| compound | case | functional | remark | bulk ⟨Δz⟩ (mean out-of-plane polar cation–anion offset) [Å] |
|---|---|---|---|---|
| shorted parallel-plate capacitor made of (0001)-oriented WZ Al0.67Sc0.33N and (111)-oriented, titanium-terminated TiN electrodes | 8 cation planes thick, ordered alloy with zigzag chains of the rarer cation, rock-salt TiN strained to fit the film, abrupt single-domain model, with 1/3 H added for each outermost cation at its top interface, polarized away from the top interface | r2SCAN+rVV10 | not checked against measurements | 0.50 |